When the aqueous cleavage of the Ge-Si bond of Ge(OSiH3)3-SiH3 (a cluster model of SiGe under its native oxide) by F⁻ (3 extra explicit H2O, [etchant] = 1 M, associative pathway) is calculated with PBE0-D3(BJ)/SMD//B3LYP-D4 (remark: this method missed its lab check; the change with temperature is unreliable; B3LYP-D4 and ωB97M-V disagree, so the saddle may be misplaced; ωB97M-V's barriers for Ge and SiGe are far above those from measured etch rates), the log10 of the Eyring rate constant per bond (s⁻¹) at 80 °C and 1 M etchant is -13.4.

We ran RPBE on interstitial O at the metastable form of the coincidence interface of Al-terminated θ-CuAl2(001) with Ta-terminated WC-type TaN(0001) (A = 1.08 nm² per solute, coincidence lattice of 3:15 surface meshes, azimuthal rotation 15°, TaN strained by 0.1% and -3.7%) (remark: not checked against measurements; an idealized interface, with no sites tried inside the TaN; the clean interface may be only metastable) and found that its segregation energy of the most favorable segregation site, with respect to an interstitial site in bulk CuAl2 (negative for binding) is -0.60 eV.